Simulation summary

Within WC, a neutral Ge-on-Sn antisite in SnPtGe (F-43m) (24-atom cell) is found to have a N(E) within ~0.4 eV of EF of 0.415 states/eV per atom. Within BEEF-vdW, BaCaLa2Rh (P2/m) is found to have a N(E) within ~0.4 eV of EF of 1.155 states/eV per atom. an Al6Ti(100) slab (C2/m, No. 12) (9.5 Å thick) was studied in r2SCAN, where its surface energy equals 1.0 J m⁻². Within HISS, the (100) surface of K2HgGeSe4 (I-42m) (4.0 Å film) is found to have a CBM depth below vacuum of 3.0 eV. Ti2C (dititanium carbide) (Pnma, No. 62) was studied in BEEF-vdW, where its calculated band gap equals 0.0 eV. Within PET-OMat-S (machine-learned potential), a MnP2Ti6(10-10) slab (P-62m, No. 189) (5.9 Å thick) is found to have a surface energy of 1.7 J m⁻². Within rVV10, a Ge3PtSr(100) slab (I4mm, No. 107) (9.0 Å thick) (remark: doubtful) is found to have a N(E) within ~0.2 eV of EF of 0.376 states/eV per atom. Within PET-OMAD-S (machine-learned potential), substitutional Ga on the Zn site (Ga_{Zn}) (site 1 of 3) in Ag3Ba2MgZn4 (C222, No. 21) (1/12 substitution) is found to have a substitutional energy of -0.3 eV. Within PET-OMAD-S (machine-learned potential), the (10-10) surface plane of Mo2C (molybdenum hemicarbide) (P-31m, No. 162) (4.5 Å thick) is found to have a surface energy of 3.3 J m⁻². Within LDA, substitutional Cd on the Hg site (Cd_{Hg}) (site 3 of 4) in Hg4Mg2Se3Te3 (P1, No. 1) (1/12 substitution) (remark: doubtful: it includes the strain energy of another functional's geometry) is found to have a substitutional energy of -0.4 eV. A neutral Sb-site vacancy (V_{Sb}) in C2SbSiTi4 (P-6m2, No. 187) (supercell size: 32 atoms, reference: pure elements) was studied in r2SCAN (remark: doubtful), where its formation energy E_f equals 0.6 eV. A neutral Ti vacancy in TiNbW4N6 (Pmm2) (48-atom cell, from the pure elements) was studied in r2SCAN, where its formation energy E_f equals 1.8 eV. GaGe2Ni8SiSr4 (Pm, No. 6) was studied in BEEF-vdW, where its calculated band gap equals 0.0 eV. Within PBEsol, a neutral P-on-Ni antisite defect (P_{Ni}) in NiPY (P63/mmc, No. 194) (supercell size: 36 atoms, reference: pure elements) is found to have a formation energy E_f of 1.1 eV. Within optB86b-vdW, HfNiSc (Pnma, No. 62) (remark: doubtful: it includes the strain energy of another functional's geometry) is found to have a ΔEf of -0.4 eV/atom. Within r2SCAN, substitutional As on the S site (As_{S}) (site 7 of 7) in MgS7Zn6 (R3m, No. 160) (1/21 substitution) is found to have a calculated largest energy gap near the Fermi level of 1.480 eV.